DFT results

[detailed balance with unit sticking on rev-vdW-DF2] Mo(CH2CHCH2)4 adsorbed on the Mo(110) surface (remark: this method missed its lab check on binding energies): log10 k_des(200 °C) in s⁻¹ = -12.2, log10 k_des(300 °C) in s⁻¹ = -7.2, log10 k_des(400 °C) in s⁻¹ = -3.6
[detailed balance with unit sticking on optB88-vdW//rev-vdW-DF2] adsorbed MoO2Cl on silicon-terminated MoSi2(10-11) (hexagonal polymorph) (remark: the same calculation in rev-vdW-DF2 missed its lab check on binding energies): log10 k_des(200 °C) in s⁻¹ = -31.0, log10 k_des(300 °C) in s⁻¹ = -22.3, log10 k_des(400 °C) in s⁻¹ = -16.2
[detailed balance with unit sticking on r²SCAN+rVV10//rev-vdW-DF2] SiO adsorbed on the Ru(10-11) surface (remark: the same calculation in rev-vdW-DF2 missed its lab check on binding energies): log10 k_des(200 °C) in s⁻¹ = -25.7, log10 k_des(300 °C) in s⁻¹ = -18.3, log10 k_des(400 °C) in s⁻¹ = -13.2